formula  space group  system  method  lattice constant a [Å]  cell parameter along the b axis [Å]  c-axis length [Å]  mean dopant–neighbour distance over the 8 closest atoms [Å]  relative change in volume per atom [%]
IrTi₃O  Cmcm  ruthenium substitutional on iridium, 1 in 6  r²SCAN  2.995  10.84  8.258  2.634  -0.105